Calculated properties

At the rev-vdW-DF2 level, the (001) facet of AuAlS$_{2}$ [C2/c] (8.8 Å slab) shows an EA of 4.10 eV.

At the DFT-PBEsol level, the (001) facet of YAgS$_{2}$ [P$\bar{4}$2$_{1}$m] (8.2 Å slab) shows an EA of 3.57 eV.